DFT results

Q: What does RPBE give for W cluster with 6 atoms on Ta(110) (no chemical reaction with the support) (remark: the same calculation in r2SCAN+rVV10 missed its lab check)?
A: The energy of the heaped or upright form less the flat-lying form is 1.69 eV.

Q: What does ωB97M(2)//PBE0-D3(BJ) give for the gas-phase reaction Sc(vinyl)3 → Sc(vinyl)2 + vinyl (remark: not checked against measurements)?
A: The bond dissociation enthalpy (BDE) at 298 K is 358.6 kJ mol⁻¹.

Q: What does HSE06 ΔSCF on r²SCAN geometries give for an In atom (neighbours O at 2.14, 2.18, 2.20, 2.22 and 2.47 Å; H at 1.86 Å; nearest metal Zn at 2.96 Å; 1.86 Å from the defect) at interstitial H (charge -1; as H on metal; nearest metals In at 1.9 Å, Zn at 1.9 Å, Zn at 2.4 Å, In at 2.5 Å and Ga at 3.2 Å) in amorphous phase of In-Ga-Zn-O with 5:1:6 cation stoichiometry (remark: not checked against measurements; a learned potential made the glass; usually not the lowest form at this charge; without the cell's charged background, about 0.2 eV higher per unit of positive charge)?
A: The In 3d core-level shift (CLS) from the mean In binding energy in the pristine film is -0.17 eV.

Task: estimate the r²SCAN+rVV10 result for pseudomorphic Fe/TiC(100) with a clean substrate surface (1 ML).
Answer: work function, φ 4.12 eV, d_min(first layer–C_sub) 1.92 angstrom, Bader charge q per atom, first atomic layer 0.15 e, unsigned Hirshfeld spin moment per atom in the outermost layer 3.55 μ_B and first moment of the top layer's d-projected DOS relative to E_F -1.62 eV

Q: What does r²SCAN+rVV10//rev-vdW-DF2 give for CHCHCHCHCHCH(ads) on W(110) (remark: the same calculation in rev-vdW-DF2 missed its lab check)?
A: The E_form using CH4 gas and H2 gas as references is 3.68 eV.

Q: What does a mean-field microkinetic model on optB88-vdW//rev-vdW-DF2 (worse than guessing on published processes) give for thermal atomic layer deposition of RhAl from RhF6, followed by AlCl3 and then H2, on the mixed Al/Rh-terminated RhAl(110) surface (doses: 10 Pa for 2 s then 100 Pa for 10 s then 100 Pa for 10 s, with 5 s purges) (remark: this model missed its lab check; saturation is unsure, as dense layers rebuild the surface; no growth of RhAl, with solid AlF3 favoured; that may be false, as this functional puts deposition too far uphill; not yet steady; a gap in growth may be false, as a full layer can jam in the model)?
A: The net growth per cycle (GPC) of Al at 200 °C is -0.037 atoms/nm² and the net growth per cycle (GPC) of Rh at 200 °C is 0.033 atoms/nm².

Q: What does r²SCAN+rVV10//rev-vdW-DF2 give for SiF2(CH3)2(ads) on Ru(0001) (remark: the same calculation in rev-vdW-DF2 missed its lab check)?
A: The energy of adsorption (negative = exothermic) is -0.57 eV and the formation energy relative to CH4(g), SiH4(g), HF(g) and H2(g) is -3.04 eV.

Q: What does ωB97X-D3(BJ) give for gaseous Ir(NMe2)⁺ (doublet, cation of: (dimethylamido)iridium) (remark: a ground state's spin is unsure)?
A: The Ir–N interatomic distance is 1.768 angstrom.

Task: estimate the DFT-LDA result for wurtzite AlN with Ca on 8.33% of the cation sites and Si on 8.33% of the cation sites ((0001) film at -3% biaxial strain, one quasi-random Al40Ca4Si4N48 cell) (remark: the same calculation in HSE06 missed its lab check).
Answer: theoretical bandgap energy (counting any defect levels) 3.35 eV

Q: What does r2SCAN meta-GGA give for Nb-doped β-Ga2O3 (C2/m, 8.33% of Ga sites substituted, 3.2×10²¹ cm⁻³) (periodic supercell, dopant charge state q = 0, site next to 6 O, undoped r2SCAN cell parameters, site point group m, SOC not included) (remark: the same calculation in HSE06 missed its lab check; dopant states pin the Fermi level, so the carrier count is an estimate)?
A: The Fermi energy referenced to the VBM is 3.995 eV and the increase in the optical gap ΔE_g,opt is 1.029 eV.

Q: What does ωB97X-D3(BJ) give for gaseous Ta(allyl)Cl4⁻ (doublet, anion of: (allyl)tetrachlorotantalum)?
A: The ZPVE is 2.052 eV.

Task: estimate the transition-state theory on optB88-vdW//r²SCAN+rVV10 result for the reaction OH* + AcOH → OAc* + H2O (AcOH = acetic acid) on amorphous SiO2 surface bearing 4.1 OH groups per nm² (1.45 nm² periodic slab, gas held at 10 Pa) (remark: not checked against measurements; one patch of a glass that a learned potential made; the slab has a lower form).
Answer: Arrhenius activation energy for product desorption into the gas phase at 250 °C 0.49 eV and log10 of the desorption rate constant of the gaseous product in s⁻¹ at 250 °C 10.8

Task: estimate the binary-encounter-Bethe (BEB) theory on Hartree-Fock orbitals with an ωB97M-V threshold result for gaseous RhBr (name: rhodium monobromide) (remark: not checked against measurements; its ionization threshold is unsure; Hartree-Fock's electronic state may differ from DFT's).
Answer: total electron-impact ionization cross section at 10 eV 0.345 Å², total electron-impact ionization cross section at 12 eV 1.32 Å², total electron-impact ionization cross section at 15 eV 3.06 Å², total electron-impact ionization cross section at 20 eV 5.51 Å², total electron-impact ionization cross section at 30 eV 8.27 Å² and total electron-impact ionization cross section at 50 eV 10.1 Å²

Q: What does r²SCAN+rVV10//rev-vdW-DF2 give for the reaction CH3N(CH)CH2CH(CH3)O* → CH3N(C)CH2CH(CH3)O* + H* on Ni(111) (remark: not checked against measurements)?
A: The energy of reaction with all species adsorbed separately is -0.73 eV.

Q: What does HSE06+rVV10 on r²SCAN+rVV10 geometries give for one In atom on free-standing graphene with a four-atom vacancy (one C plus its three nearest neighbours removed) whose 6 rim atoms each carry one H (remark: not checked against measurements)?
A: The through-plane migration barrier across the sheet from the landing site is 2.48 eV.

Task: estimate the r²SCAN + T-matrix and Boltzmann transport result for W on Si's site in 4H-SiC [P63mc] (4H polytype, quasi-cubic (k) Si site, charge +2, no free-carrier scattering, 1e20 defects/cm³, averaged over directions) (remark: this method missed its lab check on dopants that give free carriers; the defect's scattering is probably a little low).
Answer: lattice contribution to the thermal conductivity at 200 K 174 W m⁻¹ K⁻¹, lattice contribution to the thermal conductivity at 400 K 101 W m⁻¹ K⁻¹ and lattice contribution to the thermal conductivity at 600 K 74.7 W m⁻¹ K⁻¹